DFT results

m-ZrO2 (001) slab in vacuum (P21/c, 6 cation layers), at -3% biaxial strain, bare
functional: r²SCAN+rVV10
remark: not checked against measurements
in-plane stress along the cell's 4.98 Å edge (of the equally strained bulk crystal, positive if tensile): -13.58 GPa
in-plane stress perpendicular to the cell's 4.98 Å edge (of the equally strained bulk crystal, positive if tensile): -10.69 GPa
in-plane shear stress magnitude along the cell's 4.98 Å edge (of the equally strained bulk crystal): 0.01 GPa
surface stress along the cell's 4.98 Å edge (positive if tensile): 4.11 N/m
surface stress perpendicular to the cell's 4.98 Å edge (positive if tensile): 4.74 N/m
magnitude of the shear surface stress along the cell's 4.98 Å edge: 5.19 N/m